Simulation summary

With r²SCAN+rVV10, we obtain for PdCu6Al7 (space group P2/m) a mean atomic volume of 13.0 Å^3/atom. With DFT-PBEsol, we obtain for Cd3MgS3Te (space group P3m1) (at 4 GPa) a mean atomic volume of 24.6 Å^3/atom. Calculations on CaZnSiGeN4 (space group I-4) with DFT-PBEsol yield a mean atomic volume of 11.9 Å^3/atom. Calculations on rhombohedral Pd6BiAs (palladium bismuth arsenide) (space group R-3m, #166) with MACE-MPA-0 (machine-learned potential) yield a mean atomic volume of 16.9 Å^3/atom.